When PbCdTeSO6 (Pm) is calculated with r²SCAN (remark: doubtful: it includes the strain energy of another functional's geometry), the mixing energy relative to PbCdS2O6 and PbCdTe2O6 in the Pm structure is 1.156 meV/atom.